{"formula": "elementary step MoO₂Br₂* + SiCl₃* → MoO₂Br* + SiBrCl₃* on Si-terminated Mo₃Si(110)", "xc": "harmonic transition-state theory on r2SCAN+rVV10//rev-vdW-DF2", "remark": "the same calculation in rev-vdW-DF2 missed its lab check on barriers", "log10 of the forward rate coefficient in s⁻¹ per surface site at 200 °C, for unit coverages of the reactants": -0.1, "log10 of the forward rate coefficient in s⁻¹ per surface site at 300 °C, for unit coverages of the reactants": 2.4, "log10 of the forward rate coefficient in s⁻¹ per surface site at 400 °C, for unit coverages of the reactants": 4.1}
{"formula": "c-[C(C(CH)(CH₂))CCHC(CH₃)CHCH]* → c-[C(C(CH)(CH₂))CCHC(CH₂)CHCH]* + H* on Ru(101̄5)", "xc": "harmonic transition-state theory on RPBE//rev-vdW-DF2", "log10 of the rate constant of the forward reaction in s⁻¹ at 200 °C": 5.9, "log10 of the rate constant of the forward reaction in s⁻¹ at 300 °C": 7.1, "log10 of the rate constant of the forward reaction in s⁻¹ at 400 °C": 7.9, "300 °C reverse rate constant per site at unit coverages, log10(k/s⁻¹)": 3.8}
{"formula": "dissociation of adsorbed HCO into CH* and O* on Si-terminated NiSi₂(111)", "xc": "harmonic transition-state theory on rev-vdW-DF2", "remark": "this method missed its lab check on barriers", "log10 of the rate constant of the forward reaction in s⁻¹ at 200 °C": 0.2, "log10 of the rate constant of the forward reaction in s⁻¹ at 300 °C": 2.5, "log10 of the rate constant of the forward reaction in s⁻¹ at 400 °C": 4.2, "300 °C reverse rate constant per site at unit coverages, log10(k/s⁻¹)": 2.4}
{"formula": "the reaction MoCl5* → MoCl4* + Cl* on Mo(110) precovered with 6.2 O per nm²", "case": "1.12 nm² cell", "xc": "harmonic transition-state theory on RPBE//rev-vdW-DF2", "remark": "the layer rearranges into a higher form than its reference, and a lower one may exist; it may split as it lands; the saddle has no imaginary mode on a rigid slab; may be too fast, as any rise to the separated fragments isn't counted", "log10 of the rate constant of the forward reaction in s⁻¹ at 200 °C": 12.2, "log10 of the rate constant of the forward reaction in s⁻¹ at 300 °C": 12.2, "log10 of the rate constant of the forward reaction in s⁻¹ at 400 °C": 12.2}
{"formula": "elementary step Al(CH₃CH(CH₂)CH₃)(ads) → Al(ads) + CH₃CH(CH₂)CH₃(ads) on the mixed Al/Ni-terminated NiAl(110) surface", "xc": "harmonic transition-state theory on r2SCAN+rVV10//rev-vdW-DF2", "remark": "the same calculation in rev-vdW-DF2 missed its lab check on barriers; the saddle has no imaginary mode on a rigid slab", "log10 of the rate constant of the forward reaction in s⁻¹ at 200 °C": -4.9, "log10 of the rate constant of the forward reaction in s⁻¹ at 300 °C": -2.0, "log10 of the rate constant of the forward reaction in s⁻¹ at 400 °C": 0.1, "300 °C reverse rate constant per site at unit coverages, log10(k/s⁻¹)": 10.0}
{"formula": "the reaction Al(CH3)2ClI* → Al(CH3)2Cl* + I* on Al-terminated Al3Ti(110)", "xc": "harmonic transition-state theory on RPBE//rev-vdW-DF2", "log10 of the rate constant of the forward reaction in s⁻¹ at 200 °C": 6.6, "log10 of the rate constant of the forward reaction in s⁻¹ at 300 °C": 7.7, "log10 of the rate constant of the forward reaction in s⁻¹ at 400 °C": 8.5}
{"formula": "Mo(NH₂)F₂(a) + H(a) → Mo(NH₂)F(a) + HF(a) step on a β-Mo₂N(001) slab with both Mo and N in the terminating layer", "xc": "harmonic transition-state theory on optB88-vdW//rev-vdW-DF2", "remark": "the same calculation in rev-vdW-DF2 missed its lab check on barriers", "log10 of the forward rate coefficient in s⁻¹ per surface site at 200 °C, for unit coverages of the reactants": -3.6, "log10 of the forward rate coefficient in s⁻¹ per surface site at 300 °C, for unit coverages of the reactants": -0.7, "log10 of the forward rate coefficient in s⁻¹ per surface site at 400 °C, for unit coverages of the reactants": 1.4, "300 °C reverse rate constant per site at unit coverages, log10(k/s⁻¹)": 11.6}
{"formula": "the reaction SiCl3F* → SiCl2F* + Cl* on Ru/Si-terminated CsCl-type RuSi(110)", "xc": "harmonic transition-state theory on r2SCAN+rVV10//rev-vdW-DF2", "remark": "the same calculation in rev-vdW-DF2 missed its lab check on barriers; DFT didn't follow the whole path", "log10 of the rate constant of the forward reaction in s⁻¹ at 200 °C": 5.1, "log10 of the rate constant of the forward reaction in s⁻¹ at 300 °C": 6.2, "log10 of the rate constant of the forward reaction in s⁻¹ at 400 °C": 7.1, "300 °C reverse rate constant per site at unit coverages, log10(k/s⁻¹)": -2.1, "log10 of the reaction probability per gas-surface collision at 300 °C": -5.9}
{"formula": "SiCl₃F* dissociation to SiCl₃* + F* on Ni-terminated δ-Ni₂Si(100) (cell axes ordered b < a < c)", "xc": "harmonic transition-state theory on RPBE//rev-vdW-DF2", "remark": "only an estimate, as no saddle converged; the reactant is unbound in this method, so this means little", "log10 of the rate constant of the forward reaction in s⁻¹ at 200 °C": 2.7, "log10 of the rate constant of the forward reaction in s⁻¹ at 300 °C": 4.5, "log10 of the rate constant of the forward reaction in s⁻¹ at 400 °C": 5.8}
{"formula": "reaction HiPr-amd* → iPr-amd* + H* on Si-terminated CoSi2(111)", "case": "HiPr-amd: N,N'-diisopropylacetamidine, iPr-amd: N,N'-diisopropylacetamidinate", "xc": "harmonic transition-state theory on rev-vdW-DF2", "remark": "this method missed its lab check on barriers; the barrier may be too low, as DFT didn't follow the whole path", "log10 of the rate constant of the forward reaction in s⁻¹ at 200 °C": 5.6, "log10 of the rate constant of the forward reaction in s⁻¹ at 300 °C": 6.9, "log10 of the rate constant of the forward reaction in s⁻¹ at 400 °C": 7.8, "300 °C reverse rate constant per site at unit coverages, log10(k/s⁻¹)": 5.1, "log10 of the reaction probability per gas-surface collision at 300 °C": -0.1}
{"formula": "decomposition of adsorbed CHCC to adsorbed CH and adsorbed C2 on Al/Rh-terminated RhAl(110)", "xc": "harmonic transition-state theory on rev-vdW-DF2", "remark": "this method missed its lab check on barriers", "log10 of the rate constant of the forward reaction in s⁻¹ at 200 °C": -0.7, "log10 of the rate constant of the forward reaction in s⁻¹ at 300 °C": 1.7, "log10 of the rate constant of the forward reaction in s⁻¹ at 400 °C": 3.4, "300 °C reverse rate constant per site at unit coverages, log10(k/s⁻¹)": 3.4}
{"formula": "surface step Ti(CH₃)Cl₃* + H* → TiCl₃* + CH₄* on the N/Ti-terminated (100) face of TiN", "xc": "harmonic transition-state theory on r2SCAN+rVV10//rev-vdW-DF2", "remark": "the same calculation in rev-vdW-DF2 missed its lab check on barriers", "log10 of the forward rate coefficient in s⁻¹ per surface site at 200 °C, for unit coverages of the reactants": 6.2, "log10 of the forward rate coefficient in s⁻¹ per surface site at 300 °C, for unit coverages of the reactants": 7.4, "log10 of the forward rate coefficient in s⁻¹ per surface site at 400 °C, for unit coverages of the reactants": 8.2, "300 °C reverse rate constant per site at unit coverages, log10(k/s⁻¹)": 6.9}
{"formula": "splitting of cyclo[CH₂CH₂CH₂CHCHCH] into cyclohexa-1,3-diene and atomic hydrogen on rhodium (211) (all species adsorbed)", "case": "chd: 1,3-cyclohexadiene", "xc": "harmonic transition-state theory on RPBE//rev-vdW-DF2", "log10 of the rate constant of the forward reaction in s⁻¹ at 200 °C": 9.0, "log10 of the rate constant of the forward reaction in s⁻¹ at 300 °C": 9.7, "log10 of the rate constant of the forward reaction in s⁻¹ at 400 °C": 10.2, "300 °C reverse rate constant per site at unit coverages, log10(k/s⁻¹)": 7.4}
{"formula": "the reaction WOF* → WF* + O* on Si-terminated tetragonal WSi2(112)", "xc": "harmonic transition-state theory on rev-vdW-DF2", "remark": "this method missed its lab check on barriers", "log10 of the rate constant of the forward reaction in s⁻¹ at 200 °C": -0.2, "log10 of the rate constant of the forward reaction in s⁻¹ at 300 °C": 2.2, "log10 of the rate constant of the forward reaction in s⁻¹ at 400 °C": 3.8}
{"formula": "dissociation of adsorbed AlH(CH₃)₂ into adsorbed Al(CH₃)₂ and an adsorbed H atom on Al-terminated γ-TiAl(110)", "xc": "harmonic transition-state theory on RPBE//rev-vdW-DF2", "remark": "further bonds break past the saddle", "log10 of the rate constant of the forward reaction in s⁻¹ at 200 °C": 12.9, "log10 of the rate constant of the forward reaction in s⁻¹ at 300 °C": 13.0, "log10 of the rate constant of the forward reaction in s⁻¹ at 400 °C": 13.0, "300 °C reverse rate constant per site at unit coverages, log10(k/s⁻¹)": 10.0, "log10 of the reaction probability per gas-surface collision at 300 °C": 0.0}
{"formula": "C54-TiSi₂(111), Si-terminated: cyclo[CH(SiCl₃)CHCHCHCH]* → cyclo[CH(SiCl₂)CHCHCHCH]* + Cl*", "xc": "harmonic transition-state theory on rev-vdW-DF2", "remark": "this method missed its lab check on barriers", "log10 of the rate constant of the forward reaction in s⁻¹ at 200 °C": 3.8, "log10 of the rate constant of the forward reaction in s⁻¹ at 300 °C": 5.6, "log10 of the rate constant of the forward reaction in s⁻¹ at 400 °C": 6.9, "300 °C reverse rate constant per site at unit coverages, log10(k/s⁻¹)": 0.1, "log10 of the reaction probability per gas-surface collision at 300 °C": -6.9}
{"formula": "bond scission in adsorbed SiCl₃ yielding SiCl₂* + Cl* on the Ni/Si termination of NiSi(010) (Miller indices for b < a < c)", "xc": "harmonic transition-state theory on optB88-vdW//rev-vdW-DF2", "remark": "the same calculation in rev-vdW-DF2 missed its lab check on barriers", "log10 of the rate constant of the forward reaction in s⁻¹ at 200 °C": 10.3, "log10 of the rate constant of the forward reaction in s⁻¹ at 300 °C": 10.6, "log10 of the rate constant of the forward reaction in s⁻¹ at 400 °C": 10.8, "300 °C reverse rate constant per site at unit coverages, log10(k/s⁻¹)": 4.8}
{"formula": "reaction AlCpI* → AlI* + (Cp)* on Al-terminated Al3Ta(110)", "xc": "harmonic transition-state theory on rev-vdW-DF2", "remark": "this method missed its lab check on barriers", "log10 of the rate constant of the forward reaction in s⁻¹ at 200 °C": 5.9, "log10 of the rate constant of the forward reaction in s⁻¹ at 300 °C": 7.1, "log10 of the rate constant of the forward reaction in s⁻¹ at 400 °C": 7.9}
{"formula": "reaction MoCl2* + H* → MoCl* + HCl* on Mo/Si-terminated tetragonal MoSi2(110)", "xc": "harmonic transition-state theory on optB88-vdW//rev-vdW-DF2", "remark": "the same calculation in rev-vdW-DF2 missed its lab check on barriers", "log10 of the forward rate coefficient in s⁻¹ per surface site at 200 °C, for unit coverages of the reactants": -5.6, "log10 of the forward rate coefficient in s⁻¹ per surface site at 300 °C, for unit coverages of the reactants": -2.3, "log10 of the forward rate coefficient in s⁻¹ per surface site at 400 °C, for unit coverages of the reactants": 0.0, "300 °C reverse rate constant per site at unit coverages, log10(k/s⁻¹)": 12.7}
{"formula": "reaction HMe-amd* → Me-amd* + H* on Al/Ir-terminated IrAl(110)", "case": "HMe-amd: N,N'-dimethylacetamidine, Me-amd: N,N'-dimethylacetamidinate", "xc": "harmonic transition-state theory on RPBE//rev-vdW-DF2", "log10 of the rate constant of the forward reaction in s⁻¹ at 200 °C": 13.0, "log10 of the rate constant of the forward reaction in s⁻¹ at 300 °C": 13.1, "log10 of the rate constant of the forward reaction in s⁻¹ at 400 °C": 13.1, "300 °C reverse rate constant per site at unit coverages, log10(k/s⁻¹)": 4.2, "log10 of the reaction probability per gas-surface collision at 300 °C": -7.1}
{"formula": "dissociation of adsorbed CH₃CH(CH₃)NC(CH₃)NC(CH₃)CH₃ into adsorbed CH₃CH(CH₃)NC(CH₃)NC(CH₂)CH₃ and H on the Co/Si-terminated CoSi(100) surface", "xc": "harmonic transition-state theory on r2SCAN+rVV10//rev-vdW-DF2", "remark": "the same calculation in rev-vdW-DF2 missed its lab check on barriers; the slab's lower magnetic state isn't used", "log10 of the rate constant of the forward reaction in s⁻¹ at 200 °C": 11.2, "log10 of the rate constant of the forward reaction in s⁻¹ at 300 °C": 11.6, "log10 of the rate constant of the forward reaction in s⁻¹ at 400 °C": 11.9, "300 °C reverse rate constant per site at unit coverages, log10(k/s⁻¹)": 7.3, "log10 of the reaction probability per gas-surface collision at 300 °C": 0.0}
{"formula": "reaction Cu(dmap)2* → Cu(CH3N(CH3)CH2C(CH3)O)(dmap)* + H* on Al-terminated θ-CuAl2(001) precovered with 3.8 CH3 per nm²", "case": "1.83 nm² cell, dmap: 1-dimethylamino-2-propoxide", "xc": "harmonic transition-state theory on r2SCAN+rVV10//rev-vdW-DF2", "remark": "the same calculation in rev-vdW-DF2 missed its lab check on clean surfaces' barriers; the surface itself rearranges; the layer rearranges into a higher form than its reference, and a lower one may exist; the barrier may be too high, as the path starts above the reactants' lowest state; the search may have missed a lower arrangement of the layer; may be too fast, as any rise to the separated fragments isn't counted", "log10 of the rate constant of the forward reaction in s⁻¹ at 200 °C": -4.1, "log10 of the rate constant of the forward reaction in s⁻¹ at 300 °C": -0.9, "log10 of the rate constant of the forward reaction in s⁻¹ at 400 °C": 1.3}
{"formula": "CHNH* dissociation to HCN* + H* at the (111) surface of copper", "xc": "harmonic transition-state theory on r2SCAN+rVV10//rev-vdW-DF2", "remark": "the same calculation in rev-vdW-DF2 missed its lab check on barriers", "log10 of the rate constant of the forward reaction in s⁻¹ at 200 °C": 0.5, "log10 of the rate constant of the forward reaction in s⁻¹ at 300 °C": 2.9, "log10 of the rate constant of the forward reaction in s⁻¹ at 400 °C": 4.5, "300 °C reverse rate constant per site at unit coverages, log10(k/s⁻¹)": 3.5}
{"formula": "dissociation of adsorbed Ru(C₂H₅)Cl₃ into Ru(C₂H₄)Cl₃* and H* on Al-terminated RuAl(100)", "xc": "harmonic transition-state theory on RPBE//rev-vdW-DF2", "log10 of the rate constant of the forward reaction in s⁻¹ at 200 °C": -3.0, "log10 of the rate constant of the forward reaction in s⁻¹ at 300 °C": -0.2, "log10 of the rate constant of the forward reaction in s⁻¹ at 400 °C": 1.7}
{"formula": "reaction CoCp(CO)2* + O* → CoCp(CO)* + CO2* on Co(0001)", "xc": "harmonic transition-state theory on optB88-vdW//rev-vdW-DF2", "remark": "the same calculation in rev-vdW-DF2 missed its lab check on barriers; only an estimate, as no saddle converged", "log10 of the forward rate coefficient in s⁻¹ per surface site at 200 °C, for unit coverages of the reactants": 3.7, "log10 of the forward rate coefficient in s⁻¹ per surface site at 300 °C, for unit coverages of the reactants": 5.4, "log10 of the forward rate coefficient in s⁻¹ per surface site at 400 °C, for unit coverages of the reactants": 6.6, "300 °C reverse rate constant per site at unit coverages, log10(k/s⁻¹)": 9.8}
{"formula": "C₂H₆ dissociation (C₂H₆* → 2 CH₃*) on the Si termination of IrSi(011) (b < a < c setting)", "xc": "harmonic transition-state theory on rev-vdW-DF2", "remark": "this method missed its lab check on barriers", "log10 of the rate constant of the forward reaction in s⁻¹ at 200 °C": -9.4, "log10 of the rate constant of the forward reaction in s⁻¹ at 300 °C": -5.5, "log10 of the rate constant of the forward reaction in s⁻¹ at 400 °C": -2.7, "300 °C reverse rate constant per site at unit coverages, log10(k/s⁻¹)": -13.2, "log10 of the reaction probability per gas-surface collision at 300 °C": -17.3}
{"formula": "reaction Ta((CH3)3CN)(N(CH3)2)(NH2)* → Ta((CH3)3CN)(NH2)* + N(CH3)2* on N-terminated ε-TaN(10-11)", "xc": "harmonic transition-state theory on optB88-vdW//rev-vdW-DF2", "remark": "the same calculation in rev-vdW-DF2 missed its lab check on barriers", "log10 of the rate constant of the forward reaction in s⁻¹ at 200 °C": 2.3, "log10 of the rate constant of the forward reaction in s⁻¹ at 300 °C": 4.1, "log10 of the rate constant of the forward reaction in s⁻¹ at 400 °C": 5.3, "300 °C reverse rate constant per site at unit coverages, log10(k/s⁻¹)": 3.0}
{"formula": "the reaction NiO(CH2CHCH2)* → NiO* + CH2CHCH2* on Ni(111)", "xc": "harmonic transition-state theory on rev-vdW-DF2", "remark": "this method missed its lab check on barriers", "log10 of the rate constant of the forward reaction in s⁻¹ at 200 °C": 5.5, "log10 of the rate constant of the forward reaction in s⁻¹ at 300 °C": 6.9, "log10 of the rate constant of the forward reaction in s⁻¹ at 400 °C": 7.8, "300 °C reverse rate constant per site at unit coverages, log10(k/s⁻¹)": 10.3}
{"formula": "reaction AlCpI2* → AlI2* + (Cp)* on Al/Sc-terminated Al3Sc(111)", "xc": "harmonic transition-state theory on r2SCAN+rVV10//rev-vdW-DF2", "remark": "the same calculation in rev-vdW-DF2 missed its lab check on barriers", "log10 of the rate constant of the forward reaction in s⁻¹ at 200 °C": 10.6, "log10 of the rate constant of the forward reaction in s⁻¹ at 300 °C": 10.9, "log10 of the rate constant of the forward reaction in s⁻¹ at 400 °C": 11.2, "300 °C reverse rate constant per site at unit coverages, log10(k/s⁻¹)": 7.3, "log10 of the reaction probability per gas-surface collision at 300 °C": 0.0}
{"formula": "Ir(C₂H₄)(a) → Ir(a) + C₂H₄(a) on the (111) face of iridium", "xc": "harmonic transition-state theory on RPBE//rev-vdW-DF2", "log10 of the rate constant of the forward reaction in s⁻¹ at 200 °C": -3.6, "log10 of the rate constant of the forward reaction in s⁻¹ at 300 °C": -0.9, "log10 of the rate constant of the forward reaction in s⁻¹ at 400 °C": 1.0, "300 °C reverse rate constant per site at unit coverages, log10(k/s⁻¹)": 9.0}
{"formula": "the reaction CHNH2* → CHNH* + H* on Si-terminated TiSi(210) (axes b < c < a)", "xc": "harmonic transition-state theory on RPBE//rev-vdW-DF2", "log10 of the rate constant of the forward reaction in s⁻¹ at 200 °C": 1.1, "log10 of the rate constant of the forward reaction in s⁻¹ at 300 °C": 3.2, "log10 of the rate constant of the forward reaction in s⁻¹ at 400 °C": 4.8, "300 °C reverse rate constant per site at unit coverages, log10(k/s⁻¹)": 5.6}
{"formula": "COOH* -> CO₂* + H* on PtSi(011) with Si termination, in the b < a < c setting", "xc": "harmonic transition-state theory on optB88-vdW//rev-vdW-DF2", "remark": "the same calculation in rev-vdW-DF2 missed its lab check on barriers", "log10 of the rate constant of the forward reaction in s⁻¹ at 200 °C": 5.1, "log10 of the rate constant of the forward reaction in s⁻¹ at 300 °C": 6.2, "log10 of the rate constant of the forward reaction in s⁻¹ at 400 °C": 6.9, "300 °C reverse rate constant per site at unit coverages, log10(k/s⁻¹)": 1.0}